Formula, Symmetry, Theory, Remark, "Energy of mixing ΔE_mix (reference states: Hf2N2O and Hf2N2S, both in space group I4/mmm) [meV atom⁻¹]"
Hf4N4SO, "Cmmm, No. 65", SevenNet-l3i5 (machine-learned potential), doubtful: the cell and its end members may not have kept one structure, 49.67